Computed values

Within r²SCAN, W3RuCN (space group C2) is found to have a lattice constant a of 5.814 Å, a unit cell dimension b of 8.682 Å, a c lattice constant of 4.058 Å, a crystallographic density D_x of 15.36 g cm⁻³, a mean NN distance of 2.070 Å and an average distance d_avg from W to the 3 nearest atoms of 2.119 Å.

In2C3N6 (space group C2/m) (+1.5% uniaxial deformation along [100]) was studied in HSE06, where its lattice constant a equals 13.69 Å, its unit cell dimension b equals 3.619 Å, its c lattice constant equals 5.203 Å, its crystallographic density D_x equals 4.507 g cm⁻³, its mean NN distance equals 1.381 Å and its smallest first-neighbour distance of carbon equals 1.180 Å.

ZnAlSbTe (space group R3m) was studied in r²SCAN, where its lattice constant a equals 4.349 Å, its c lattice constant equals 21.29 Å, its crystallographic density D_x equals 4.881 g cm⁻³ and its mean NN distance equals 2.639 Å.

Within HSE06, PbRuTeO6 (space group P312) (at 5 GPa) is found to have a lattice constant a of 5.199 Å, a c lattice constant of 5.230 Å, a crystallographic density D_x of 7.214 g cm⁻³, a mean NN distance of 1.994 Å, a smallest first-neighbour distance of lead of 2.511 Å and a maximum first-shell Pb–neighbour separation r_max of 2.511 Å.